Simulation summary

crystal & space group & case & method & remark & result \\
\hline
amorphous SiO2 with 4.1 OH per nm² & - & etch step (*O)2SiF2 + Cl2(g) → (*O)SiClF2 + *OCl (Cl2 breaking the Si-O back bond; once the site has reacted with 1 HF), at the Si that starts bonded to F at 1.57, F at 1.58, O at 1.60 and O at 1.61 Å, whose 1.60 Å bond breaks, 1.45 nm² cell & HSE06-D3(BJ)//r²SCAN+rVV10 with a ωB97M-V cluster correction & r2SCAN+rVV10 missed its lab check on barriers; a higher saddle may lie on the way; a lower path may exist; a spin crossing wasn't calculated; one patch of a glass that a learned potential made; one site of one small amorphous model; the surface is metastable, as it has a lower form & activation barrier (from the adsorbed state) 3.41 eV; transition-state energy (relative to the separated reactants) 2.95 eV; reverse barrier 1.80 eV; overall barrier (largest rise from any state to a later one) 3.41 eV \\
interstitial H near the interface of SiO2 on GaN(1-100) & - & 2.1 Å into the amorphous SiO2 from interface 1, bonded to 1 O at charge +1, bonded to 1 Ga at charge -1 & TASK & one site in one model; a metastable level in HSE06; the H stays a proton, with its electrons on the stack's own atoms; its depth differs with its charge; the same calculation in HSE06 missed its lab check & transition level above valence band of GaN (0/-1) 2.78 eV \\
gas-phase protolysis Ru(CH3)Cp(CO)2 + N2H4 → Ru(NH2NH)(CH3)(CO)2 + CpH & - & - & transition-state theory with Eckart tunneling on r²SCAN-D4//ωB97X-D3(BJ) & the same calculation in ωB97M-V missed its lab check on rates & log10 of the rate constant in cm³ molecule⁻¹ s⁻¹ (100 °C, high-pressure limit) -25.5; log10 of the rate constant in cm³ molecule⁻¹ s⁻¹ (200 °C, high-pressure limit) -22.6; log10 of the rate constant in cm³ molecule⁻¹ s⁻¹ (300 °C, high-pressure limit) -21.2; log10 of the rate constant in cm³ molecule⁻¹ s⁻¹ (400 °C, high-pressure limit) -20.2 \\
Ru(0001) slab with an ordered (2×2) overlayer of O adatoms in threefold hcp positions (¼ monolayer) & - & C atom (bonded to 3 H and O; one of 3 alike) of intact adsorbed Si(nPr)(OMe)3, areal coverage of 0.57 per square nanometer & PBEsol ΔSCF on r²SCAN+rVV10 geometries & its lab check passed, but had no case like this & core-level C 1s binding energy (from the Fermi level, calibrated to one measured line) 286.10 eV \\
amorphous In-Ga oxide (In:Ga = 1:5) & - & Ga atom (bonded to 5 O; 2.77 Å from the defect) at an O vacancy holding one H (charge +1; as H on metal; the missing O was bonded to 1 In and 2 Ga; nearest metals Ga at 1.7 Å, In at 2.2 Å, Ga at 2.8 Å, Ga at 3.0 Å and Ga at 3.3 Å) & HSE06 on r²SCAN geometries & such values missed their lab check; a learned potential made the glass; includes a lasting rearrangement of the glass & quadrupole coupling C_Q of ⁷¹Ga -26.4 MHz \\
amorphous ternary oxide containing gallium and zinc in a mole ratio of 2 to 1 & - & O atom (neighbours Ga at 1.86 Å (which has 4 O), Ga at 1.87 Å (4 O), Ga at 1.88 Å (4 O); 3.59 Å from the defect) at an O vacancy holding one H (charge +1; as H on metal; the missing O was bonded to 2 Ga and 1 Zn; nearest metals Zn at 1.7 Å, Ga at 1.8 Å, Ga at 3.1 Å, Ga at 3.3 Å and Ga at 3.3 Å) & HSE06 ΔSCF on r²SCAN geometries & not checked against measurements; a learned potential made the glass; without the cell's charged background, about 0.2 eV higher per unit of positive charge & core-level O 1s binding-energy shift (relative to its element's mean in the defect-free film) 0.90 eV \\
Cu(CH3C(O)CHC(CH2)O)(P(CH3)3) adsorbed on Al/Cu-terminated θ-CuAl2(101) & - & - & RPBE//rev-vdW-DF2 & the same calculation in rev-vdW-DF2 missed its lab check; some starts fell apart, so it may be short-lived & formation energy (against Cu(s), CH4(g), H2O(g), PH3(g) and H2(g)) 7.60 eV \\
wurtzite AlN & P63mc & Ti on Al's site next to interstitial H, charge -1, spin 1/2, about Cs symmetry & DD-PBE0 on HSE06 geometries & - & net spin on all the Al atoms 0.04 electrons; net spin on all the H atoms 0.04 electrons; net spin on all the N atoms 0.08 electrons; net spin on all the Ti atoms 0.84 electrons \\
rutile GeO$_{2}$ & P4$_{2}$/mnm & $\mathrm{Mn_{Ge}}$, spin-polarized, total moment 3 μB at charge state 0 and 4 μB at charge state -1 & r2SCAN & a lower electronic state was found; such values missed their lab check & relaxation energy (charge 0, from the geometry of charge -1) 1.01 eV; Huang Rhys factor (charge 0, from the geometry of charge -1) 14; effective phonon energy (charge 0, along the 0/-1 configuration coordinate) 66 meV; relaxation energy (charge -1, from the geometry of charge 0) 1.02 eV; Huang Rhys factor (charge -1, from the geometry of charge 0) 14; effective phonon energy (charge -1, along the 0/-1 configuration coordinate) 66 meV \\
first transition state in the aqueous oxidation of the Si-H bond of Si(SiH3)2F-H (a cluster model of silicon) by H2O2 with HCl & - & 3 further explicit waters, etchant at 1 mol/L, its parts already together, multistep oxidation; at this point: Si-O forms and H transfer & B3LYP-D4/C-PCM & - & Si-H distance (bond to the leaving group) 1.487 Å; magnitude of the imaginary frequency 370 cm-1; Si-O distance (forming bond) 2.058 Å; angle between the forming bond and the bond to the leaving group 79 degrees \\
ordered Hf$_{0.5}$Zr$_{0.5}$O$_{2}$ & Pc & $\mathrm{H_{i}}$-$\mathrm{W_{Hf}}$ associate, polar orthorhombic phase, Hf and Zr in alternate (001) planes, charge -1, spin 1, about C1 symmetry, nucleus: H with 1 W at 1.70 Å and 1 Zr at 2.03 Å, part of the defect, 1.7 Å from the atom with the most spin & r²SCAN on HSE06 geometries & - & isotropic ¹H hyperfine coupling a -31.8 MHz; axial ¹H hyperfine coupling b (A∥ = a + 2b) 9.64 MHz; net spin on the atom (in its Voronoi cell) 0.075 electrons \\
O-doped InAlP$_{2}$ (P4̅m2), 1.56% O_P, 3.4×10²⁰ cm⁻³ & - & ordered alloy, neutral dopants in a periodic supercell, undoped r2SCAN lattice parameters, without SOC & r2SCAN & not checked against measurements & band velocity relative to the undoped band's (corrected for the array's band folding, conduction band, at the level that one electron per dopant would reach) 0.98; spectral weight kept by the unfolded band (conduction band, at the level that one electron per dopant would reach) 93 %; share of the band on O (conduction band, at the level that one electron per dopant would reach) 0.5 %; share of the band on the replaced atom before doping (conduction band, at the level that one electron per dopant would reach) 0.6 % \\
cubic Y$_{2}$O$_{3}$ & - & titanium hopping between interstitial positions, path: the lowest for long-range travel, charge +2 & HSE06 & the supercell may bias an open shell's anisotropy; not checked against measurements & slope of the migration barrier with tensile biaxial strain in the (001) plane (minimum over orientations) -95 meV/%; slope of the migration barrier with tensile biaxial strain in the (001) plane (maximum over orientations) 19 meV/%; slope of the migration barrier with tensile strain under uniaxial stress along [110] (minimum over orientations) -98 meV/%; slope of the migration barrier with tensile strain under uniaxial stress along [110] (maximum over orientations) 71 meV/% \\
CuAlP$_{2}$S$_{6}$ monolayer, CuInP$_{2}$S$_{6}$ structure type & - & in a form with the mobile ion in the middle plane, moved towards the other metal, on the polar form's lattice & r²SCAN+rVV10 & not checked against measurements & energy relative to the polar form 167.53 meV per 10-atom cell \\
the product complex of the gas-phase silylation NiCp(NO) + SiH4 → Ni(SiH3)(NO) + CpH & - & singlet & PBE0-D3(BJ)//ωB97X-D3(BJ) & not checked against measurements; spin-contaminated & enthalpy at 298 K relative to the separated reactants 62.2 kJ/mol \\
alpha-Al$_{2}$O$_{3}$ & - & $\mathrm{Zn_{Al}}$-$\mathrm{C_{Al}}$ associate, charge -1, spin 1/2, about C1 symmetry, nucleus: Al with 6 O at 1.75 to 2.12 Å, 3.09 Å from the atom with the most spin & HSE06 & - & net spin on the atom (in its Voronoi cell) 0.007 electrons; net s spin on the atom (in its PAW sphere) 0.002 electrons; net p spin on the atom (in its PAW sphere) 0.003 electrons; net d spin on the atom (in its PAW sphere) 0.001 electrons \\
B3 AlP & - & vanadium replacing aluminum & r²SCAN with HSE06 band edges & less sure for a partly filled d or f shell; a charge may not be stable; this method missed its lab check & transition level above valence band (0/-1) 2.21 eV; transition level below conduction band (0/-1) 0.07 eV \\
an O vacancy near the interface of Al2O3 on Si(001) & - & 6.7 Å into the amorphous Al2O3 from interface 2, the lower (001) face of Si against Al2O3, at a site bonded to 3 Al & TASK & one site in one model; a lower structure may be missing; the same calculation in HSE06 missed its lab check & transition level above valence band of Si (+2/+1) 0.69 eV \\
Sn at the Σ9 (114)[1-10] symmetric tilt grain boundary in fcc Rh & - & substituting for Rh 0.7 Å from the boundary plane, one solute atom per 1.23 nm² & r2SCAN & this method missed its lab check & segregation energy from a substitutional site in bulk Rh (negative if bound) -0.12 eV \\
ordered Mg$_{0.125}$Zn$_{0.875}$Se & F$\bar{4}$3m & $\mathrm{Ba_{Zn}}$, chemically ordered alloy, 4b site, 4 Se neighbors, mean bond length 2.47 Å & DD-RSH-CAM & - & emission width at 300 K (electron capture at charge +1) 0.33 eV \\
rutile TiO2 with 1 Lu for Ti and 1 Ta for Ti in 16 formula units & - & lowest arrangement found, stress-free, space group Cm, the ideal rutile cell's axes a ≤ b & LDA & the same calculation in PBEsol on the r2SCAN+rVV10 structure missed its lab check; the rutile cell can't hold a distortion that may lower it & optical permittivity along a 7.04; optical permittivity along b 7.04; optical permittivity along c 8.32 \\
the gas-phase protolysis MoO2(NH2)Br + NH3 → MoO2(NH2)2 + HBr & - & - & transition-state theory with Eckart tunneling on r²SCAN-D4//ωB97X-D3(BJ) & the same calculation in ωB97M-V missed its lab check on rates & log10 of the rate constant in cm³ molecule⁻¹ s⁻¹ (100 °C, high-pressure limit) -20.1; log10 of the rate constant in cm³ molecule⁻¹ s⁻¹ (200 °C, high-pressure limit) -18.7; log10 of the rate constant in cm³ molecule⁻¹ s⁻¹ (300 °C, high-pressure limit) -17.7; log10 of the rate constant in cm³ molecule⁻¹ s⁻¹ (400 °C, high-pressure limit) -17.0 \\
first transition state in the aqueous cleavage of the Si-O bond of Si(NH2)(OH)2-OSiH3 (a cluster model of silicon oxynitride) by two HF & - & 3 further explicit waters, etchant at 1 mol/L, its parts already together, associative path; at this point: Si-F forms and 2 H transfers & ωB97M-V/SMD//B3LYP-D4 & - & Si-O Wiberg bond order (bond to the leaving group) 0.74; intrinsic atomic orbital charge on the central Si 1.91 e; intrinsic atomic orbital charge on the leaving O -1.01 e; Si-F Wiberg bond order (forming bond) 0.17 \\
beta-Si$_{3}$N$_{4}$ & P6$_{3}$/m & $\mathrm{V_{N}}$-$\mathrm{Hf_{Si}}$ associate, charge -2, spin 1/2, on the N site with 3 Si at a mean 1.74 Å, about Cs symmetry, nucleus: N with 3 Si at 1.72 to 1.74 Å, 3.6 Å from the atom with the most spin, mean of 2 alike & HSE06 & - & net p spin on the atom (in its PAW sphere) 0.013 electrons \\